Computed values

r²SCAN+rVV10 gives SrAu2Bi2 (space group I4/mmm, No. 139) a D_calc of 10.8 g/cm3.
r²SCAN+rVV10 gives ZrGe2F8 (space group C2/m, No. 12) (remark: elastically unstable) a D_calc of 3.90 g/cm3.
r2SCAN predicts that La5Ge3 (space group P6_3/mcm, No. 193) has a D_calc of 6.17 g/cm3.
r²SCAN+U gives Sr2VMoO6 (space group Cmme, No. 67) a D_calc of 5.70 g/cm3.
r2SCAN predicts that Sc3FeZn2 (space group P4/mmm, No. 123) has a D_calc of 4.97 g/cm3.
r2SCAN predicts that Zn5Ga3Al3 (space group C2, No. 5) has a D_calc of 5.61 g/cm3.
r2SCAN predicts that La2Au3ZnSn4 (space group P-4m2, No. 115) has a D_calc of 9.69 g/cm3.
r2SCAN predicts that CaZrSiO5 (space group C2/c) has a D_calc of 3.88 g/cm3.